Task: estimate the r²SCAN result for a defect pair of the C interstitial and substitutional Pt in diamond cubic Si (remark: Pt_Si–C_i can rearrange into a lower defect).
Answer: binding energy (positive if they attract) (Pt_Si(+1) + C_i(0) → Pt_Si–C_i(+1)) 1.37 eV and binding energy (positive if they attract) (Pt_Si(-1) + C_i(0) → Pt_Si–C_i(-1)) 1.60 eV

Task: estimate the r²SCAN result for the (100) surface of Pd3As in I-4 (ending in Pd over As).
Answer: surface energy 1.20 J/m²

Q: What does PBE0 give for a defect pair of substitutional S on the O site and substitutional Lu on the Hf site in monoclinic HfO2 in P21/c, #14 (remark: a level of Lu_Hf–S_O may be missing)?
A: The transition level above valence band (+3/+1) is 2.08 eV and the transition level above valence band (+1/-1) is 2.69 eV.

Task: estimate the r²SCAN+rVV10 result for a neutral Te vacancy in Cd2Hg2Te5Zn in I-4m2, #119 (2c site (0, 0.5, 0.25), under Te-rich conditions) (remark: ends as Hg on Te's site beside a vacancy of Hg).
Answer: unrelaxed formation energy 2.71 eV and change of net moment 0.0 μB